Calculations on Ba₃As₂Sb [P6̄2m, No. 189] with vdW-DF3-opt1 yield a computed band gap E_g of 0.1 eV.
With PET-MAD-S 1.6+D3(BJ) (machine-learned potential), we obtain for Cs₂RbKCl₂F₂ [P2/m, No. 10] a maximum zone-centre vibrational frequency of the computational cell of 218.5 cm-1.
With PBEsol on HSE06 bands + spin-orbit coupling, we obtain for rocksalt GaN (uniaxial strain ∥ [001]: -1%) an electron mobility averaged over all directions at 300 K of 857.5 cm2/V·s, an electron mobility μ_e in the loading direction at T = 300 K of 533.1 cm2/V·s, an average μ_e perpendicular to the stress direction at T = 300 K of 1020 cm2/V·s, a one-third of the trace of the hole mobility tensor at 300 K of 83.87 cm2/V·s, a 300 K mobility of holes in the loading direction of 99.89 cm2/V·s and a mean hole mobility transverse to the applied stress at 300 K of 75.86 cm2/V·s. When unstrained GaN (wurtzite, P63mc) is measured, the electron mobility is 1000 cm²/(V s) and the hole mobility is 30 cm²/(V s) (300 K).
With r2SCAN meta-GGA, we obtain for V₄Pt [R3̄m, No. 166] a formation energy of -0.3 eV atom⁻¹.
With r2SCAN meta-GGA, we obtain for BaMgCu₂V₂O₈ [P3̄, No. 147] (remark: without LO-TO splitting) a highest phonon wavenumber at q = 0 (without LO–TO splitting) of 841 cm-1.
With r2SCAN meta-GGA, we obtain for ZnS [P63mc] (+2% biaxial strain in the (0001) plane) a static dielectric constant κ of 9. Experiment gives unstrained ZnS (zincblende, F-43m) a static permittivity of 8.5.
Calculations on WRu₂Ni [P4/mmm, No. 123] (in the NbRu₂Ni lattice) with MACE-MPA-0 (machine-learned potential) yield a frequency of the lowest Γ-point optical mode (negative values denote imaginary frequencies) of 91.14 cm-1.
With r2SCAN+rVV10, we obtain for ScInS₂ [R3̄m, No. 166] (remark: doubtful: it includes the strain energy of another functional's geometry) a formation energy of -1.6 eV atom⁻¹.
Calculations on ZrNbC2 [R3m] with HSE06 hybrid DFT yield a formation energy of -0.6 eV atom⁻¹.
Calculations on Co₃PtGeSi₃ [R3, No. 146] (in the Co₃NiGeSi₃ lattice) with r2SCAN meta-GGA (remark: without LO-TO splitting) yield a highest phonon wavenumber at q = 0 (without LO–TO splitting) of 439 cm-1.
With r2SCAN meta-GGA, we obtain for SrCaZnTe₃ [Cmcm, No. 63] a hole eff. mass (directional harmonic avg.) of 0.413 mₑ and a maximum zone-centre vibrational frequency of the computational cell of 200.5 cm-1.
With PET-OMat-S (machine-learned potential), we obtain for Pb₇SSe₅Te [R3m, No. 160] (remark: without LO-TO splitting) a highest phonon wavenumber at q = 0 (without LO–TO splitting) of 190 cm-1.
With rVV10, we obtain for Mo₃S₅Se [R3, No. 146] a conduction-band effective mass of 1.22 mₑ.
Calculations on Y6In2GaP3 [C2/m] with DFT (PBEsol) yield a mean atomic volume of 25 A^3/atom.
Calculations on HfSnO4 [Cmmm] (+0.5% biaxial strain in the (001) plane) with r2SCAN meta-GGA yield a strain energy of 0.594 meV atom⁻¹ and an average in-plane stress (tensile positive) of 1.839 GPa.
Calculations on Cd2SeTe [I-42d] with r2SCAN meta-GGA yield a formation energy of -0.7 eV atom⁻¹.